Formula	Space group	Case	Functional	Remark	Result
ordered MgS₀.₂₅Se₀.₅Te₀.₂₅	Aem2	-	N12	-	one-third of the trace of the high-frequency dielectric tensor 4.752; absorption edge at α = 10 μm⁻¹ 3.857 eV; spectral reflectance at 589 nm 17.52 %; refractive index at 589 nm 2.439; k (589 nm) 0.016; refractive index at 193 nm 2.125
PtSiGe	Imma	-	MACE-MPA-0 (machine-learned potential)	-	ΔEf -0.37 eV/atom
AgAlInLiS₄	I4̄	under +1.5% shear between [001] and [100]	HSE06 hybrid DFT	doubtful	orientationally averaged effective hole mass (harmonic average) 1.485 mₑ
ordered SrSe₀.₂₅Te₀.₇₅	Cmmm	ε_[100] = -1.2%, uniaxial	HSE06 hybrid DFT	doubtful	me* 0.35 mₑ
C40 CrSi₂	-	ε_[112̄0] = +1%, uniaxial	SCAN+rVV10	-	strain-induced change in total energy 1.380 meV/atom; applied uniaxial stress (σ > 0 for tension) 3.874 GPa
AuBaPbZn₂	I4mm	-	HSE06 hybrid DFT	-	elastic modulus C33 70.09 GPa; elastic modulus C44 23.22 GPa; Poisson's ratio (Voigt–Reuss–Hill average) 0.309; isotropic aggregate VP 3.001 km/s; transverse acoustic velocity vT in polycrystalline form 1.577 km/s; θD from the mean sound velocity 178.6 K
AlCoMn₂	F4̄3m	(110)-plane biaxial strain: -0.75%	r2SCAN meta-GGA	-	density 6.371 g/cm^3; ⟨dNN⟩ 2.536 angstrom; shortest Al–X distance (X in the first shell) 2.534 angstrom; distance from aluminum to the furthest atom in its first coordination sphere 2.566 angstrom; strain perpendicular to the (110) plane 0.557 %
CoPtTiZn	I4̄m2	-	DFT-LDA	-	magnetization M 0.00 μB/atom